First-principles data

Au2Pd6Hf (P4_2/mnm) by DFT (r2SCAN) => resistivity–mean free path product along the worst axis 20.6 ×10⁻¹⁶ Ω m²